DFT results

* gaseous WCp(NO)⁻, quartet, anion of: (cyclopentadienyl)(nitrosyl)tungsten: ωB97M-V//ωB97X-D3(BJ) electronic spin-state splitting E_doublet − E_quartet 0.29 eV
* gaseous TaI3⁻, quartet, anion of: tantalum triiodide: B2GP-PLYP-D3(BJ)//ωB97X-D3(BJ) (remark: the doublet is spin-contaminated, so the true gap may differ much) electronic spin-state splitting E_doublet − E_quartet 0.44 eV
* gaseous Rh(O)H⁺, quartet, cation of: hydridooxorhodium: r2SCAN-D4//ωB97X-D3(BJ) (remark: the doublet is spin-contaminated, so the true gap may differ much) electronic spin-state splitting E_doublet − E_quartet 0.34 eV
* gaseous CoCl⁻, quartet, anion of: cobalt monochloride: PBE0-D3(BJ)//ωB97X-D3(BJ) (remark: the doublet is spin-contaminated, so the true gap may differ much) electronic spin-state splitting E_doublet − E_quartet 0.44 eV
* gaseous MoCl3(NCMe)2, name: bis(acetonitrile)trichloromolybdenum: PBE0-D3(BJ)//ωB97X-D3(BJ) electronic spin-state splitting E_doublet − E_quartet 0.16 eV
* gaseous IrBr⁻, quartet, anion of: iridium monobromide: B2GP-PLYP-D3(BJ)//ωB97X-D3(BJ) (remark: a ground state's spin is unsure) electronic spin-state splitting E_doublet − E_quartet 0.21 eV
* gaseous CoI(CO)⁺, quartet, cation of: carbonyliodocobalt: r2SCAN-D4//ωB97X-D3(BJ) (remark: the doublet is spin-contaminated, so the true gap may differ much; a ground state's spin is unsure) electronic spin-state splitting E_doublet − E_quartet 0.32 eV
* gaseous Co(SiH3)⁺, quartet, cation of: (silyl)cobalt: PBE0-D3(BJ)//ωB97X-D3(BJ) (remark: the doublet is spin-contaminated, so the true gap may differ much) electronic spin-state splitting E_doublet − E_quartet 0.40 eV